Calculated properties

pristine TiN(100), ordered monolayer of the phosphonic acid C18H39O3P (R-PO(OH)2 → RPO3* + H2, R = octadecyl)
functional: optB88-vdW on rev-vdW-DF2 geometries
remark: not checked against measurements; a small difference, which magnifies errors
reaction energy ΔEr per molecule inserted into the monolayer (from 3.20 to 3.74 molecules/nm², negative if downhill): -3.2 eV

clean Cu(100), ordered monolayer of the phosphonic acid C18H39O3P (R-PO(OH)2 → RPO3H* + ½ H2, R = octadecyl)
functional: rev-vdW-DF2
remark: not checked against measurements; a small difference, which magnifies errors
reaction energy ΔEr per molecule inserted into the monolayer (from 3.94 to 4.51 molecules/nm², negative if downhill): -4.2 eV

methyl-terminated amorphous SiO2 with residual OH (2.8 Si-CH3 and 1.4 OH per nm²), a model of SiOCH, inhibitor layer of CF3COOH (bound by CF3COOH + OH* → C2O2F3* + H2O), 1.45 nm² cell
functional: optB88-vdW//r2SCAN+rVV10
remark: r2SCAN+rVV10 missed its lab check on layers' densities and losses; another form might fill its gaps; one patch of a glass that a learned potential made; the slab may have a lower form; this layer may not form
stepwise reaction energy per added molecule for a coverage increase from 0 to 0.7 molecules/nm²: -0.07 eV
stepwise reaction energy per added molecule for a coverage increase from 0.7 to 1.4 molecules/nm²: 0.79 eV

amorphous HfO2 with 6.7 F per nm², inhibitor layer of aniline (bound by aniline → aniline*), 1.19 nm² cell
functional: optB88-vdW//r2SCAN+rVV10
remark: r2SCAN+rVV10 missed its lab check on layers' densities and losses; one patch of a glass that a learned potential made; the slab has a lower form
stepwise reaction energy per added molecule for a coverage increase from 0 to 0.8 molecules/nm²: -1.51 eV
stepwise reaction energy per added molecule for a coverage increase from 0.8 to 1.7 molecules/nm²: -1.62 eV
stepwise reaction energy per added molecule for a coverage increase from 1.7 to 2.5 molecules/nm²: -1.59 eV
stepwise reaction energy per added molecule for a coverage increase from 2.5 to 3.3 molecules/nm²: -1.13 eV
stepwise reaction energy per added molecule for a coverage increase from 3.3 to 4.2 molecules/nm²: -0.60 eV

clean Mo(110), inhibitor layer of FC6H4NH2 (bound by FC6H4NH2 → C6H5NF* + ½ H2), 1.54 nm² cell
functional: r2SCAN+rVV10
remark: this method missed its lab check on layers' densities and losses
stepwise reaction energy per added molecule for a coverage increase from 0 to 0.7 molecules/nm²: -3.06 eV
stepwise reaction energy per added molecule for a coverage increase from 0.7 to 1.3 molecules/nm²: -2.95 eV
stepwise reaction energy per added molecule for a coverage increase from 1.3 to 2 molecules/nm²: -3.00 eV

clean Ru(0001), ordered monolayer of the phosphonic acid C8H19O3P (R-PO(OH)2 → RPO3H* + ½ H2, R = octyl)
functional: r2SCAN+rVV10 on rev-vdW-DF2 geometries
remark: not checked against measurements; a small difference, which magnifies errors
reaction energy ΔEr per molecule inserted into the monolayer (from 3.17 to 3.97 molecules/nm², negative if downhill): -3.2 eV
reaction energy ΔEr per molecule inserted into the monolayer (from 3.97 to 4.54 molecules/nm², negative if downhill): -3.6 eV

hydroxylated (0001) surface of α-Al2O3 with a bridging OH coverage of 15.3 per nm², ordered monolayer of the aminosilane C6H17NSi (O-H* + R-SiMe2(NMe2) → O-SiMe2R* + HNMe2, R = ethyl)
functional: r2SCAN+rVV10 on rev-vdW-DF2 geometries
remark: not checked against measurements; a small difference, which magnifies errors
reaction energy ΔEr per molecule inserted into the monolayer (from 2.04 to 2.56 molecules/nm², negative if downhill): -0.7 eV
reaction energy ΔEr per molecule inserted into the monolayer (from 2.56 to 3.41 molecules/nm², negative if downhill): 2.4 eV

bare W(110), inhibitor layer of trimethoxy(phenyl)silane (bound by SiPh(OMe)3 → SiC9H13O3* + ½ H2), 1.48 nm² cell
functional: rev-vdW-DF2//r2SCAN+rVV10
remark: r2SCAN+rVV10 missed its lab check on layers' densities and losses; a molecule has in effect broken
stepwise reaction energy per added molecule for a coverage increase from 0.7 to 1.3 molecules/nm²: -2.48 eV
stepwise reaction energy per added molecule for a coverage increase from 1.3 to 2 molecules/nm²: -0.95 eV

anatase-type TiO2 with a clean exposed (101) plane, ordered monolayer of the carboxylic acid C12H24O2 (R-COOH → RCOO* + H*, R = undecyl, H* on a surface anion)
functional: optB88-vdW on rev-vdW-DF2 geometries
remark: not checked against measurements; a small difference, which magnifies errors
reaction energy ΔEr per molecule inserted into the monolayer (from 2.58 to 3.45 molecules/nm², negative if downhill): -2.6 eV
reaction energy ΔEr per molecule inserted into the monolayer (from 3.45 to 5.17 molecules/nm², negative if downhill): -2.6 eV